Compound	System	Method	Remark	Result
8-formula-unit SrTiO3 perovskite supercell with 1 Y substituted for Ti and 1 F for O	space group P1, fully optimized lattice, most stable atomic arrangement found	DFT-LDA	not checked against measurements	calculated E_gap 2.20 eV
O⁻ + ReO(NH2)⁺ ion-pair channel of gas-phase ReO2(NH2) under electron impact	-	r2SCAN-D4//ωB97X-D3(BJ)	not checked against measurements	thermodynamic threshold energy at 0 K 13.77 eV